Calculated properties

DFT-r2SCAN run on CrNiGe (P-62m, hexagonal) finished: magnetization M = 0.00 μB per atom
r2SCAN+rVV10 run on LaRhBi2 (I4/mmm) finished: magnetization M = 0.13 μB per atom